Relaxed structures from a DFT study of interstitial C near the interface of SiO2 on the polar faces of 4H-SiC (model 3)

They can include metastable forms and reference structures, such as a clean host or a free molecule. Learned potentials proposed many of the starting structures, and made any amorphous part.

A periodic cell (C183H16O124Si238, charge -1, net moment 1 μB), relaxed in HSE06:
561
Lattice="10.6704 11.089 0 -11.524 11.089 0 -0.2774 0.1456 26.3739" pbc="T T T"
C 4.116 4.494 0.604
C 3.268 7.486 0.586
C 3.684 15.584 0.615
C 2.842 18.571 0.594
C 1.951 2.182 0.749
C -0.975 3.013 0.732
C 1.148 5.22 0.745
C -5.594 9.643 0.686
C 5.502 9.648 0.681
C -3.497 11.876 0.68
C 7.601 11.879 0.673
C -6.499 12.613 0.704
C 4.596 12.616 0.707
C -1.399 14.103 0.736
C -4.393 14.853 0.681
C 6.697 14.853 0.683
C 0.032 0.054 0.752
C -1.808 5.968 0.792
C -4.793 6.708 0.768
C 6.308 6.71 0.762
C 0.328 8.173 0.791
C -2.592 8.98 0.816
C 8.508 8.978 0.819
C -8.691 10.411 0.836
C 2.407 10.413 0.835
C -0.394 11.144 0.753
C 1.524 13.273 0.753
C 0.721 16.311 0.754
C -2.232 17.056 0.798
C -0.098 19.261 0.799
Si -7.815 13.84 1.238
Si 3.28 13.84 1.246
Si 0.721 3.497 1.339
Si -2.257 4.243 1.324
Si 2.86 5.74 1.264
Si -6.092 7.939 1.31
Si 5.006 7.942 1.3
Si -6.916 10.884 1.287
Si 4.181 10.886 1.287
Si -1.757 12.354 1.282
Si 9.339 12.354 1.281
Si -4.792 13.116 1.316
Si 6.303 13.117 1.316
Si 0.295 14.588 1.346
Si -2.68 15.332 1.328
Si -5.681 16.07 1.305
Si 5.412 16.07 1.312
Si 2.432 16.829 1.276
Si -0.111 6.456 1.367
Si -3.075 7.204 1.351
Si 2.024 8.66 1.373
Si -0.874 9.446 1.409
Si -3.927 10.181 1.374
Si 7.171 10.184 1.367
Si -0.537 17.545 1.377
Si -3.5 18.293 1.353
Si 1.598 19.748 1.379
Si -1.3 20.535 1.414
Si -9.904 11.634 1.625
Si 1.194 11.635 1.626
C 0.742 3.497 3.226
C -2.25 4.236 3.214
C 2.881 5.729 3.171
C -0.103 6.458 3.247
C -3.087 7.215 3.231
C -6.093 7.94 3.202
C 5.006 7.941 3.193
C -3.937 10.162 3.24
C 7.163 10.163 3.236
C -6.933 10.887 3.199
C 4.165 10.889 3.197
C -1.799 12.366 3.199
C 9.298 12.365 3.201
C -4.801 13.111 3.201
C 6.296 13.111 3.201
C -7.805 13.849 3.162
C 3.291 13.85 3.169
C 0.316 14.589 3.233
C -2.674 15.326 3.219
C -5.669 16.068 3.192
C 5.426 16.068 3.199
C 2.453 16.819 3.183
C -3.511 18.304 3.232
C 2.036 8.666 3.255
C -0.926 9.426 3.281
C -0.529 17.549 3.256
C 1.609 19.755 3.262
C -1.351 20.515 3.287
C -9.914 11.632 3.413
C 1.183 11.634 3.412
Si 2.454 3.999 3.822
Si -3.526 5.475 3.839
Si 4.58 6.215 3.826
Si 6.721 8.434 3.844
Si -5.227 11.387 3.849
Si 5.872 11.387 3.846
Si -3.089 13.599 3.839
Si 8.007 13.598 3.839
Si -6.092 14.345 3.82
Si 5.005 14.344 3.824
Si 2.028 15.09 3.833
Si -3.953 16.564 3.839
Si 4.152 17.304 3.836
Si 0.306 1.794 3.907
Si -0.538 4.733 3.856
Si 1.606 6.943 3.863
Si -1.377 7.695 3.876
Si -4.378 8.432 3.851
Si -7.358 9.169 3.863
Si 3.739 9.169 3.855
Si 0.763 9.886 3.94
Si -2.224 10.654 3.869
Si 8.875 10.653 3.874
Si -8.183 12.137 3.886
Si 2.914 12.137 3.887
Si -0.122 12.884 3.906
Si -0.964 15.825 3.864
Si 1.18 18.033 3.874
Si -1.803 18.785 3.882
Si 0.337 20.975 3.947
C 2.458 3.995 5.719
C -0.53 4.734 5.743
C -3.523 5.475 5.732
C 4.585 6.217 5.718
C 1.608 6.949 5.748
C -4.378 8.428 5.74
C 6.724 8.431 5.73
C 3.74 9.175 5.743
C -5.226 11.384 5.738
C 5.875 11.384 5.734
C -3.091 13.602 5.733
C 8.006 13.601 5.734
C -6.085 14.346 5.717
C 5.012 14.344 5.721
C 2.033 15.088 5.733
C -3.95 16.565 5.732
C 4.158 17.304 5.729
C 0.317 1.787 5.784
C -1.381 7.695 5.76
C -7.359 9.173 5.754
C 0.757 9.902 5.806
C 8.866 10.648 5.763
C -2.235 10.652 5.753
C -8.196 12.134 5.768
C 2.901 12.134 5.768
C -0.112 12.88 5.779
C -0.954 15.828 5.754
C 1.183 18.039 5.762
C -1.807 18.784 5.769
C 0.332 20.99 5.816
Si -4.803 13.112 6.35
Si -5.662 16.075 6.349
Si 0.756 3.514 6.383
Si -2.236 4.242 6.357
Si 2.884 5.713 6.358
Si -0.099 6.457 6.372
Si -3.09 7.2 6.367
Si -6.083 7.935 6.37
Si 5.02 7.939 6.354
Si 2.04 8.669 6.396
Si -0.961 9.42 6.395
Si -3.942 10.149 6.369
Si 7.154 10.148 6.37
Si -6.927 10.894 6.381
Si 4.175 10.894 6.374
Si -9.915 11.643 6.403
Si 1.178 11.645 6.394
Si -1.814 12.374 6.382
Si 9.283 12.374 6.385
Si 6.294 13.11 6.353
Si -7.785 13.863 6.367
Si 3.313 13.86 6.374
Si 0.329 14.602 6.386
Si -2.664 15.332 6.357
Si 5.438 16.071 6.352
Si 2.46 16.808 6.376
Si -0.524 17.554 6.387
Si -3.519 18.29 6.368
Si 1.613 19.758 6.407
Si -1.383 20.504 6.411
C -2.227 4.246 8.235
C 2.881 5.709 8.233
C -0.095 6.462 8.248
C -3.082 7.203 8.247
C 5.025 7.938 8.228
C 4.172 10.894 8.246
C -4.803 13.109 8.229
C 6.292 13.106 8.234
C -7.791 13.861 8.245
C -2.654 15.337 8.235
C -5.664 16.078 8.233
C 5.437 16.071 8.236
C -3.512 18.292 8.249
C 0.762 3.515 8.27
C -6.085 7.932 8.254
C 2.037 8.673 8.275
C -0.964 9.429 8.27
C -3.94 10.141 8.254
C 7.154 10.14 8.256
C -6.933 10.891 8.258
C -9.918 11.645 8.291
C 1.171 11.65 8.276
C -1.808 12.369 8.254
C 9.288 12.37 8.257
C 3.306 13.857 8.253
C 0.335 14.601 8.272
C 2.458 16.811 8.262
C -0.516 17.564 8.271
C 1.61 19.763 8.29
C -1.38 20.509 8.296
Si -3.938 3.749 8.841
Si -4.372 14.846 8.834
Si 2.041 2.286 8.918
Si -0.949 3.006 8.875
Si 4.149 4.489 8.89
Si 1.183 5.245 8.911
Si -1.796 5.976 8.881
Si -4.786 6.71 8.866
Si 6.303 6.717 8.873
Si 3.332 7.416 8.864
Si 0.301 8.187 8.886
Si -2.651 8.916 8.92
Si -5.65 9.657 8.88
Si 5.44 9.655 8.887
Si -8.638 10.403 8.908
Si 2.463 10.423 8.879
Si -0.533 11.144 8.927
Si 10.563 11.148 8.925
Si -3.514 11.872 8.862
Si 7.58 11.869 8.863
Si -6.521 12.626 8.868
Si 4.576 12.62 8.881
Si 1.612 13.366 8.925
Si -1.378 14.091 8.873
Si 3.727 15.573 8.889
Si 0.754 16.327 8.907
Si -2.224 17.069 8.875
Si 2.883 18.527 8.914
Si -0.097 19.285 8.937
Si -3.082 20.005 8.919
C -3.931 3.75 10.705
C -4.776 6.713 10.739
C 3.34 7.4 10.722
C 2.46 10.439 10.747
C -3.517 11.861 10.732
C 7.574 11.856 10.731
C -6.53 12.624 10.747
C -1.376 14.081 10.748
C -4.368 14.851 10.693
C -0.113 0.067 10.828
C -0.944 2.997 10.75
C 4.138 4.491 10.78
C 1.18 5.252 10.813
C -1.774 5.982 10.761
C 0.292 8.203 10.754
C -2.634 8.908 10.833
C -5.651 9.649 10.76
C 5.437 9.65 10.778
C -8.639 10.408 10.795
C -0.54 11.154 10.839
C 4.564 12.614 10.767
C -9.478 13.381 10.822
C 1.614 13.37 10.836
C 3.719 15.573 10.779
C 0.75 16.333 10.8
C -2.205 17.074 10.753
C -5.216 17.817 10.755
C 2.875 18.523 10.816
C -0.089 19.301 10.85
C -3.07 19.996 10.827
Si 2.048 8.675 11.215
Si -2.207 4.253 11.319
Si -5.221 4.983 11.301
Si -4.802 13.114 11.273
Si 6.291 13.104 11.29
Si -2.647 15.338 11.296
Si -5.663 16.084 11.309
Si 0.744 3.529 11.417
Si -3.065 7.159 11.432
Si -6.07 7.917 11.378
Si 4.994 7.931 11.42
Si -3.937 10.137 11.38
Si 7.15 10.137 11.391
Si -6.922 10.892 11.378
Si 4.158 10.874 11.42
Si -9.914 11.651 11.423
Si -1.851 12.382 11.431
Si 9.24 12.388 11.412
Si 0.312 14.607 11.405
Si -0.512 17.571 11.449
Si -3.505 18.248 11.425
Si 2.869 5.727 11.5
Si -0.074 6.499 11.474
Si -9.044 8.7 11.472
Si -0.922 9.435 11.52
Si 1.177 11.629 11.459
Si -7.763 13.873 11.468
Si 3.331 13.861 11.477
Si 2.447 16.795 11.459
Si -1.374 20.53 11.499
C 2.027 8.337 12.899
C -2.179 4.258 13.147
C -5.24 4.99 13.115
C -4.806 13.091 13.079
C 6.286 13.082 13.101
C -2.619 15.349 13.112
C -5.676 16.091 13.125
C -6.067 7.883 13.25
C 0.714 3.523 13.297
C 4.989 7.908 13.327
C -3.955 10.113 13.252
C 7.145 10.11 13.267
C -6.901 10.882 13.258
C 4.182 10.882 13.319
C -9.911 11.677 13.299
C 9.186 12.4 13.323
C 0.28 14.632 13.28
C -3.495 18.195 13.336
C -0.088 6.489 13.387
C -3.071 7.113 13.354
C -9.01 8.731 13.398
C 1.166 11.679 13.354
C -1.907 12.401 13.365
C -7.723 13.86 13.447
C 2.44 16.784 13.405
C -0.485 17.592 13.366
C 2.878 5.643 13.468
C -0.924 9.468 13.501
C 3.361 13.877 13.464
C -1.363 20.556 13.451
Si 0.244 1.795 13.811
Si -2.814 2.66 13.85
Si 6.745 8.346 13.846
Si -4.354 8.353 13.828
Si -5.197 11.427 13.756
Si 5.901 11.419 13.796
Si -3.241 13.752 13.844
Si 4.205 17.232 13.847
Si -0.568 4.78 13.917
Si -3.557 5.272 13.87
Si 4.614 6.146 13.895
Si -7.238 9.164 13.939
Si -8.159 12.108 13.903
Si 2.914 12.111 13.948
Si -0.183 12.917 13.855
Si -5.876 14.396 13.874
Si 5.22 14.394 13.885
Si -1.021 15.871 13.868
Si -3.99 16.359 13.859
Si -1.376 7.684 14.022
Si -10.284 9.994 14.04
Si -2.316 10.66 13.99
Si 8.795 10.676 13.97
Si 1.962 15.038 14.018
Si 1.231 18.103 14.01
Si -1.813 18.784 13.989
Si 2.397 3.902 14.061
Si 1.642 6.977 14.092
Si 3.888 9.215 14.206
C 2.094 8.85 14.268
Si 0.749 10.085 14.315
C -3.936 3.739 15.096
C -4.356 14.823 15.084
O 0.096 1.791 15.419
O -5.078 11.648 15.373
O 6.079 11.623 15.416
O 4.853 5.968 15.511
H -1.423 7.65 15.504
O -4.401 8.242 15.453
O 6.863 8.22 15.469
O -8.102 11.914 15.525
O -0.32 13.082 15.467
O -1.371 15.974 15.492
O 4.394 17.018 15.463
H -1.821 18.761 15.47
O -0.776 4.856 15.568
O -6.871 9.145 15.571
O -2.649 10.673 15.622
O 8.543 10.732 15.61
O 2.934 11.934 15.574
O 1.389 18.326 15.642
O 2.04 3.563 15.688
O -10.065 10.214 15.688
O 1.615 14.857 15.656
O 1.605 6.67 15.762
O 4.491 9.234 15.757
O 0.71 10.563 15.921
H -3.928 3.734 16.18
H -4.352 14.819 16.167
Si -3.996 11.093 16.434
Si 0.985 2.574 16.503
Si -5.557 8.736 16.468
Si 7.214 11.13 16.456
Si 0.587 13.889 16.522
Si 5.793 8.721 16.571
Si -9.117 11.225 16.574
Si 1.872 11.417 16.683
Si 4.806 6.058 17.11
Si -1.064 16.078 17.072
Si 4.243 17.131 17.056
Si -0.511 4.815 17.164
Si 1.425 17.9 17.201
Si 1.864 6.576 17.33
O -4.809 9.94 17.256
O 6.567 9.921 17.336
O -9.839 12.475 17.328
O 1.331 12.774 17.403
O 0.083 17.11 17.427
O -0.089 3.284 17.483
O -5.911 7.526 17.48
O -3.621 12.272 17.454
O 7.53 12.345 17.457
O -0.439 14.656 17.509
O 2.708 16.977 17.484
O 5.453 7.485 17.553
O 3.311 5.957 17.654
O 0.734 5.573 17.842
O -8.354 10.517 17.799
O -5.941 15.901 17.769
O 5.03 15.944 17.797
O 2.621 10.626 17.857
O -1.726 5.498 18.002
O -2.239 16.666 18.026
O 1.738 7.824 18.372
O 1.409 18.968 18.419
Si -3.898 12.724 18.953
Si 7.19 12.784 18.95
O -4.439 14.24 19.038
O 6.591 14.282 19.004
Si -5.749 15.174 19.191
Si 5.267 15.186 19.199
Si -1.486 6.252 19.438
Si -8.495 10.544 19.41
Si -1.904 17.417 19.45
O -1.007 18.783 19.444
O -0.621 7.634 19.464
Si 2.545 10.534 19.46
O 4.018 14.246 19.627
O -7.012 14.26 19.624
Si 0.891 8.186 19.711
O -4.976 11.748 19.682
O 6.121 11.787 19.669
Si 0.499 19.336 19.72
O -9.919 9.855 19.838
O -2.499 12.635 19.766
O 8.574 12.725 19.79
O -2.962 6.66 19.936
O -7.251 9.632 19.926
O 3.823 9.618 19.89
O 1.148 9.791 19.875
O -8.434 12.042 20.039
O -3.337 17.832 20.046
O 2.608 12.01 20.143
O -5.15 5.214 20.338
O -5.5 16.308 20.312
O -1.112 16.304 20.341
O -0.761 5.157 20.398
O -5.223 7.865 20.51
O 5.857 7.863 20.529
Si -7.649 13.274 20.747
Si -4.334 6.542 20.759
Si 3.412 13.268 20.778
Si -4.751 17.651 20.791
Si -6.31 8.941 21.04
Si 4.76 8.944 21.023
O 1.359 7.575 21.154
O 0.951 18.736 21.168
Si -5.226 11.685 21.291
Si 5.859 11.698 21.276
Si -2.45 12.766 21.367
Si 8.636 12.754 21.395
O -5.492 10.157 21.75
O 5.572 10.171 21.719
O -6.481 12.623 21.663
O 4.618 12.648 21.663
O -8.572 14.147 21.74
O 2.509 14.153 21.777
O -2.079 14.271 21.767
Si -1.166 15.594 21.789
O -1.638 3.135 21.88
Si -0.741 4.468 21.851
O 3.787 8.165 22.039
O -1.388 11.75 22.021
O 9.688 11.693 21.995
O -3.903 12.332 21.965
O 7.181 12.311 21.976
O 2.832 5.705 22.104
O -7.273 8.145 22.053
O 2.373 16.803 22.095
O -3.949 6.374 22.327
Si 2.469 7.275 22.291
Si 2.054 18.38 22.299
O 0.725 4.155 22.418
O 0.271 15.254 22.413
O -4.432 17.452 22.371
Si 2.323 4.257 22.612
Si 1.868 15.361 22.625
O -1.896 16.633 22.766
O -1.449 5.489 22.86
O -2.356 9.65 23.275
O 8.776 9.596 23.277
Si -2.848 5.992 23.432
Si 9.503 11.033 23.449
Si -3.282 17.061 23.424
Si -1.599 11.07 23.461
O 2.022 7.596 23.855
O 1.605 18.687 23.863
O -11.225 11.038 24.123
O -0.132 11.037 24.131
O 2.721 4.181 24.198
O 2.256 15.297 24.212
O -2.421 7.286 24.28
O -2.888 18.336 24.314
Si -3.032 8.741 24.429
Si -3.458 19.811 24.436
O -3.412 4.964 24.512
O -4.636 8.612 24.541
O 6.459 8.647 24.53
O -2.503 11.929 24.477
O 8.583 11.882 24.46
O -3.745 15.963 24.485
O -6.24 15.233 24.616
O 4.816 15.165 24.632
O -7.125 9.097 24.7
O 3.965 9.109 24.693
O -5.132 11.088 24.681
O 5.936 11.127 24.685
O -4.416 13.502 24.679
O 6.756 13.539 24.669
O 4.073 6.404 24.766
O 3.655 17.48 24.773
Si 3.168 7.731 25.05
Si 3.916 4.822 25.11
Si -7.92 7.721 25.059
Si 3.474 15.9 25.121
Si -5.706 9.663 25.209
Si 5.381 9.687 25.202
Si -3.938 12.075 25.206
Si 7.16 12.086 25.194
Si -4.769 14.958 25.203
Si 6.309 14.966 25.208
Si -10.706 11.485 25.575
Si 0.393 11.488 25.578
O 1.361 1.965 25.724
O 0.934 13.058 25.727
O -2.551 9.418 25.806
O 8.558 9.398 25.809
O -9.358 10.554 25.803
O 1.741 10.558 25.801
H -1.22 3.181 26.009
H 0.816 5.358 26.021
H -5.053 6.853 26.048
H 6.051 6.857 26.042
H -6.767 12.74 25.981
H 4.324 12.747 25.983
H -1.641 14.273 26.013
H 0.391 16.45 26.03
H -2.057 6.131 26.077
H 0.048 8.331 26.069
H -2.477 17.219 26.083
H -0.377 19.418 26.077
